| compound | symmetry | case | method | remark | result |
|---|---|---|---|---|---|
| ordered W0.5Mo0.5O3 | - | nanosheet | HSE06@PBE | doubtful | ionization potential 9.37 eV |
| ordered Ba0.5Ca0.5NbO3 | P4/mmm | +0.75% [100] uniaxial strain | GGA-PBEsol | - | volume 13.1 Å³ per atom |